Computed values

intermetallic TiNb2Pb (No. 131); PET-OMat-S (machine-learned potential) (remark: doubtful: the cell is unstable against strain in DFT); B_0 125 GPa
intermetallic Sr2CaLaNi8 (No. 160), P = 4 GPa; BEEF-vdW; electronic density of states near the Fermi level (within about 0.4 eV) 0.712 states/eV per atom
C4H5N3O2 (No. 1), +3% uniaxial deformation along [100]; HSE06+D3; calculated band-gap energy 3.36 eV
Sc2Ga4AlInO12 (No. 5), +1% uniaxial deformation along [100]; DFT (r2SCAN); strain-induced change in total energy 0.556 meV per atom; axial stress under uniaxial loading (tensile positive) 1.738 GPa
BaFeSeO6 (P312); hybrid DFT (HSE06); electron effective mass m* 1.45 m_e
RuPt2AgIr4 (R-3m), on the lattice of RuPt2AgCu4; DFT (PBEsol); electronic density of states near the Fermi level (within about 0.2 eV) 1.224 states/eV per atom; spin polarisation near the Fermi level 6.68 %; maximum local spin moment 1.045 μB
CdZn2STe2 (No. 21); DFT (PBEsol); electronic density of states near the Fermi level (within about 0.2 eV) 0.019 states/eV per atom; arithmetic mean of the Voigt and Reuss shear moduli 24.37 GPa; Young's modulus (Voigt–Reuss–Hill average) 64.31 GPa; polycrystalline Poisson's ratio ν (Hill average) 0.320; isotropic aggregate V_P 3.871 km s⁻¹; polycrystalline shear wave velocity 1.994 km s⁻¹
Sb2InSn (No. 123), under biaxial strain of -3% in the (001) plane; hybrid DFT (HSE06) (remark: doubtful: the k-mesh, or the interpolation on it, may be too coarse); electronic density of states near the Fermi level (within about 0.2 eV) 0.444 states/eV per atom; ⟨v_F⟩ 9.300 10⁵ m/s
Sn4Si2TeSe (No. 187); hybrid DFT (HSE06); cell volume per atom 24.8 Å³ per atom
barium ruthenium oxide (Ba2Ru3O8) (No. 12), -3.6% equibiaxial strain in (001), other strain components zero; DFT (PBEsol); electronic density of states near the Fermi level (within about 0.4 eV) 0.629 states/eV per atom; strain-induced change in total energy 30.19 meV per atom; mean in-plane stress (negative in compression) -9.452 GPa
Ti2GeAs3 (No. 115); WC; electronic density of states near the Fermi level (within about 0.2 eV) 0.368 states/eV per atom
intermetallic MgCdCu3Ga (No. 186); PET-OMAD-S (machine-learned potential); elastic constant C44 43.46 GPa; polycrystalline Poisson's ratio ν (Hill average) 0.282; isotropic aggregate V_P 4.639 km s⁻¹; polycrystalline shear wave velocity 2.555 km s⁻¹; Debye temperature (elastic) 348.6 K